First-principles data

Q: What does r2SCAN give for tetragonal Pd₄Rh₄Ge [I4/mmm]?
A: The shear modulus μ is 69 GPa and the elastic modulus (E) is 186 GPa.

Task: estimate the r2SCAN result for rhombohedral SiB₂S₃ [R-3].
Answer: magnetic moment per atom 0.00 μ_B/atom